Calculated properties

MgHg5S2Te4 [No. 156] by DFT-r2SCAN (remark: doubtful) => ΔHf -0.30 eV per atom
La2Ru3CoGa4 [P-4m2] by optB88-vdW (remark: doubtful: it includes the strain energy of another functional's geometry) => ΔHf -0.44 eV per atom
cadmium lead selenide (CdPb4Se5) [No. 139] by DFT (LDA) => ΔHf -0.55 eV per atom
VRuCoPd intermetallic [No. 47] by AM05 => ΔHf -0.11 eV per atom
Rh5InAl4 intermetallic [No. 123] by PET-OMAD-S (machine-learned potential) => ΔHf -0.96 eV per atom
Co4In3Sn3 intermetallic [No. 13] by DFT-r2SCAN => ΔHf 0.10 eV per atom
Hf2TaS5Te [No. 8] by r2SCAN+D3(BJ) => ΔHf -1.49 eV per atom
NbVNi4 intermetallic [No. 59] by PET-OMat-S (machine-learned potential) => ΔHf -0.21 eV per atom
plutonium arsenide (PuAs) [No. 225] by DFT-PBEsol => ΔHf -1.12 eV per atom
Sc2MnNi3 [Cmmm] by DFT-r2SCAN (remark: doubtful: it includes the strain energy of another functional's geometry) => ΔHf -0.37 eV per atom
NbRh7 [Fm-3m] by DFT-HSE06 (remark: doubtful: it includes the strain energy of another functional's geometry) => ΔHf -0.35 eV per atom
In8As3Sb5 [No. 160] by DFT-PBEsol => ΔHf -0.10 eV per atom
potassium rubidium lead phosphide (K3RbPbP2) [No. 160] by DFT-PBEsol => ΔHf -0.09 eV per atom
strontium lead copper arsenide (SrPbCu2As2) [No. 164] by DFT-PBEsol => ΔHf -0.41 eV per atom
Li3Mg intermetallic [No. 139] by DFT-r2SCAN => ΔHf -0.03 eV per atom
strontium titanium lead oxide (SrTiPb2O6) [No. 99] by DFT-r2SCAN => ΔHf -2.24 eV per atom
Fe2MnPt intermetallic [No. 225] by RPA@PBEsol (remark: doubtful: it includes the strain energy of another functional's geometry) => ΔHf -0.12 eV per atom
LaGa3 intermetallic [No. 139] by DFT-PBEsol => ΔHf -0.49 eV per atom
CuAu3Ag2In4Sn2 [No. 25] by DFT-HSE06 (remark: doubtful: it includes the strain energy of another functional's geometry) => ΔHf -0.09 eV per atom
rubidium mercury indium telluride (RbHg2InTe4) [No. 23] by rSCAN (remark: doubtful: it includes the strain energy of another functional's geometry) => ΔHf -0.54 eV per atom
Hf3Ta2SbN6 [No. 156] by DFT-HSE06 (remark: doubtful: it includes the strain energy of another functional's geometry) => ΔHf -1.14 eV per atom
nickel zinc phosphide (Ni9ZnP2) [No. 123] by DFT-PBEsol => ΔHf -0.31 eV per atom
sodium palladium nickel hydride (Na2PdNiH6) [No. 164] by MACE-MPA-0 (machine-learned potential) => ΔHf -0.24 eV per atom
AlGa3P2As2 [No. 160] by MACE-MPA-0 (machine-learned potential) => ΔHf -0.42 eV per atom